compound & space group & case & method & work function [eV] & lab value \\
\hline
Ir1 Sc3 Zn2(12-32) surface & P-3m1 & - & DFT-r2SCAN & 3.55 & - \\
Hf2Ni2Rh4B & I4/mmm & (101) surface & DFT-r2SCAN & 5.07 & - \\
Ge1 Ni4 Zn3(112) surface & I4/mmm & no spin & DFT-r2SCAN & 4.38 & - \\
As3 Se2(01-12) surface & R-3m & - & r2SCAN+rVV10 & 4.85 & - \\
Pt2ZnGa & P4/mmm & (212) surface & r2SCAN+rVV10 & 4.86 & - \\
Ag2 Ba1 Zn3(11-21) surface & P6/mmm & - & DFT-r2SCAN & 2.90 & - \\
NbOsB & Pbam & (021) surface & DFT-r2SCAN & 4.44 & - \\
Nb2NiSi2 & Immm & (011) surface, no spin & DFT-r2SCAN & 4.43 & - \\
Sb2 Tb3 Te1(131) surface & C2/c & - & r2SCAN+rVV10 & 3.43 & - \\
C40 TaSi2(20-21) surface & - & - & r2SCAN+rVV10 & 4.49 & TaSi2 (P6222): work function = 4.71 eV (298 K) \\
Nb8Fe & Fmmm & (100) surface & r2SCAN+rVV10 & 4.58 & - \\
Fe3Ag & Pm-3m & (111) surface & DFT-r2SCAN & 4.67 & - \\